DFT results

Cu3VS2Te2 (Cmm2, No. 35); r2SCAN meta-GGA; hole effective mass (harmonic mean over directions): 0.450 m0
Ti2O3 (Immm, No. 71); r2SCAN meta-GGA; a-axis lattice constant: 2.962 Å; lattice constant b: 3.943 Å; unit cell dimension c: 9.000 Å; ρ: 4.542 g cm⁻³; mean NN distance: 1.996 Å; vs experiment: Ti2O3 (hexagonal, R-3c): density = 4.6 g/cm³ (theoretical density)
TaCu2Al (P4/mmm, No. 123); SevenNet-l3i5 (machine-learned potential); mean atomic volume: 14.2 Å³/atom
Ca6PtO8 (Fm-3m, No. 225); GGA-PBEsol; elastic stiffness c44: 55.82 GPa; ν_H: 0.255; polycrystalline longitudinal sound velocity: 6.629 km s⁻¹; polycrystalline transverse sound velocity: 3.799 km s⁻¹; elastic-constant Debye temperature T_D: 523.7 K
CsRb2TaPo4 (I-42m, No. 121); GGA-PBEsol; mean atomic volume: 45.1 Å³/atom
CuGa3As2Se2 (P-4m2, No. 115), external pressure of 4.5 GPa; r2SCAN meta-GGA; mean atomic volume: 21.1 Å³/atom
PbTiF6 (Fm-3m), +3% uniaxial strain along [001]; GGA-PBEsol; static ε_r: 19.1
W3S2Se4 (P3m1); rVV10 (remark: doubtful); density of states within about 0.2 eV of the Fermi energy: 0.413 states/eV per atom
La2ZnNiSb2 (P-6m2, No. 187); HISS+SOC; density of states within about 0.2 eV of the Fermi energy: 0.451 states/eV per atom
Nb3C (Cmcm, No. 63); vdW-DF2; density of states within about 0.2 eV of the Fermi energy: 0.513 states/eV per atom
ZnSnF6 (Fm-3m, No. 225); PBEsol+D3(BJ)-ATM; computed E_g^dir: 3.448 eV
BaAu2SiTe3Se (Cm, No. 8); rev-vdW-DF2; heat of formation: -0.50 eV/atom